amorphous InGaZnO₄ with a low mass density of 5.24 g cm⁻³, Zn atom (bonded to 3 O; to 4 O without the defect; 1.85 Å from the defect) at an O vacancy (charge 0; the missing O was bonded to 2 In and 2 Zn; nearest metals In at 1.7 Å, Zn at 1.9 Å, In at 2.1 Å, Zn at 2.1 Å and Ga at 3.4 Å) | LAK on r2SCAN geometries (remark: such values missed their lab check; a learned potential made the glass) | QCC C_Q for Zn-67: 25.9 MHz
β-Si₃N₄(0001) with NH₂ and NH coverages of 6.0 and 6.0 nm⁻², band of the rock of NH2 bonded to Si (the highest in wavenumber of 3 such; one mode per cell) at the reacting site after the step N-H* + Hf(NMe2)4 → N-Hf(NMe2)3* + HNMe2, supercell cross-section 1.5 nm² | r2SCAN+rVV10 (remark: such values missed their lab check in r2SCAN+rVV10; the product may have lower forms) | vibrational frequency in the harmonic approximation: 924 cm-1
clean Au(111), ordered monolayer of the thiol C12H10S (R-SH → RS* + ½ H2, R = biphenyl-4-yl) | r2SCAN+rVV10 on rev-vdW-DF2 geometries (remark: not checked against measurements; without the metal adatoms that real thiolates bind; without the herringbone reconstruction; a small difference, which magnifies errors) | grafting energy per additional molecule between grafting densities of 3.43 and 3.92 nm⁻² (negative = favourable): -0.3 eV | grafting energy per additional molecule between grafting densities of 3.92 and 4.58 nm⁻² (negative = favourable): -0.4 eV
dissociation of adsorbed CHCHO into adsorbed CHCO and H on Cu(111) | optB88-vdW//rev-vdW-DF2 (remark: not checked against measurements) | reaction energy E_rxn, non-interacting separate adsorbates: 0.25 eV
Al(H₂PO₂)(H₂O)₅²⁺ (aq), octahedral, singlet, ligand bound by 1 O; ligand, in any protonation state: hypophosphite | B3LYP-D4/C-PCM with no outer waters | interatomic distance from Al to the ligand's O donor atom: 1.821 angstrom | d_min(Al–OH2): 1.903 angstrom | longest Al–O(H2O) bond: 1.944 angstrom
a-InGaO (In:Ga = 1:5), O atom (bonded to 1 In and 2 Ga; 2.93 Å from the defect) at interstitial H (charge -1; as a hydroxyl; nearest metals Ga at 2.5 Å, In at 2.5 Å, Ga at 2.5 Å, Ga at 2.8 Å and In at 2.9 Å) | LAK on r2SCAN geometries (remark: such values missed their lab check; a learned potential made the glass; metals trap two of the electrons, and in HSE06 such forms are almost never as stable as charge +1) | ¹⁷O quadrupole coupling constant (C_Q): 5.26 MHz
bare Mo(110), reacted SiCl4 (split into ClSi (on Mo) and 3 × Cl (on Mo)), coverage 0.89 per nm² | r2SCAN on r2SCAN+rVV10 geometries (remark: other products may be lower) | post-adsorption work function φ: 4.83 eV
Ce-alloyed polar Pca2₁ ZrO₂ with Ce on 18.8% of cation sites, zero stress, single Zr₂₆Ce₆O₆₄ SQS cell, homogeneous polarization switching with polar and spacer layers interchanged | r2SCAN+rVV10 | mean distance moved by the anions relative to the cations: 0.491 angstrom | mean effective charge of an anion over its switching displacement: -1.95 e
the reaction cyclo[CH(CH2CH3)CH2CH2CH2CH2]* → cyclo[C(CH2CH3)CH2CH2CH2CH2]* + H* on Si-terminated NiSi2(111) | RPBE//rev-vdW-DF2 (remark: not checked against measurements) | reaction energy E_rxn, non-interacting separate adsorbates: 0.17 eV
pseudomorphic Nb film on the bare MgO(100) surface | DFT (PBEsol) (remark: the same calculation in r2SCAN+rVV10 missed its lab check on wetting; the program warned about an electronic state) | E_b(1 ML) = (E_slab + N E_atom − E_ML/slab)/N: 5.56 eV
single gas-phase pair of neutral Kr and Au atoms, lowest electronic state found, positive when Au carries the partial positive charge | scalar-relativistic r2SCAN | dipole moment function μ(R) at R = 0.8 Å: -2.43 D | dipole moment function μ(R) at R = 0.9 Å: -1.97 D | dipole moment function μ(R) at R = 1 Å: -1.92 D | dipole moment function μ(R) at R = 1.1 Å: -1.89 D | dipole moment function μ(R) at R = 1.2 Å: -1.89 D | dipole moment function μ(R) at R = 1.3 Å: -1.97 D
extra H atom at an interstitial site near the amorphous Al₂O₃/amorphous SiO₂ interface, host a-SiO₂, depth from interface 2: 1.5 Å, bonded neighbors: 1 O at q = +1, 1 Al at q = -1 | HSE06 hybrid DFT (remark: one site in one model; shallow levels aren't counted) | stable charge state at the VBM of amorphous Al₂O₃: 1 e | q at E_F = E_CBM of amorphous Al₂O₃: -1 e
cyclo[C(CH₂CH₃)CH₂CH₂CH₂CH]* → cyclo[C(CH₂CH₃)CH₂CH₂CHCH]* + H* on Rh(211) | rev-vdW-DF2 (remark: this method missed its lab check) | activation energy (E_a) relative to the adsorbed reactant state: 0.31 eV | E_TS − E(gas-phase reactant): -1.72 eV
dissociation of adsorbed C₂H₆ into adsorbed C₂H₅ and H on the Co/Si-terminated CoSi₂(110) surface | r2SCAN+rVV10//rev-vdW-DF2 (remark: not checked against measurements) | reaction energy E_rxn, non-interacting separate adsorbates: -0.05 eV
α-cristobalite SiO2(101) with 4.9 single silanols per nm², N atom (in C2H8NSi; bonded to H, C and Si; accepting an H bond from O, donating an H bond to O) of the adsorbed product of the step O-SiH2(NEt2)* → O-SiH2(NHEt)* + CH2=CH2 (earlier: SiH2(NEt2)2 binds at O-H and loses NEt2 as HNEt2), coverage 0.61 per nm² | PBEsol ΔSCF on r2SCAN+rVV10 geometries (remark: not checked against measurements; the product may have lower forms) | core-level N 1s binding-energy shift (relative to N bonded to 2 C and Si in gaseous SiH2(NEt2)2): 0.76 eV
gaseous FeI2(CO)4, name: tetracarbonyldiiodoiron | ωB97M-V//ωB97X-D3(BJ) | proportion of Fe 3d character in the vertically ionised molecular orbital: 64 % | proportion of I 5p character in the vertically ionised molecular orbital: 34 % | r_rms (ionized orbital, vertical ionization): 1.9 angstrom